Calculated properties

At the DFT-r2SCAN level, B substituting for Si at the metastable form of the coincidence interface of Si-terminated NiSi2(111) with N-terminated TiN(111) (solute coverage 1 atom per 0.88 nm², 7:12 coincidence cell, 10.9° rotation, TiN strained -2.8% and -2.8%) (remark: not checked against measurements; an idealized interface, with no sites tried inside the TiN; the clean interface may be only metastable; the fracture surfaces are metastable; the conductor would break within itself first) shows a ΔEFS of a substitutional solute, bulk NiSi₂ site to NiSi₂ fracture surface (negative if bound) of -0.45 eV.